We ran r²SCAN+rVV10 on an O vacancy decorated with 2 F atoms in the interfacial region of amorphous Al₂O₃ on monolayer WSe₂ (a-Al₂O₃ side of interface 1, d = 1.7 Å) (remark: one site in one model; not checked against measurements) and found that its binding energy (positive if bound) relative to 2 separate atoms of interstitial F 4.1 Å into the amorphous Al2O3 (Fermi level at the VBM of monolayer WSe2) is 5.58 eV, its binding energy (positive if bound) relative to 2 separate atoms of interstitial F 4.1 Å into the amorphous Al2O3 (Fermi level at mid-gap of monolayer WSe2) is 4.17 eV and its binding energy (positive if bound) relative to 2 separate atoms of interstitial F 4.1 Å into the amorphous Al2O3 (Fermi level at the CBM of monolayer WSe2) is 2.76 eV.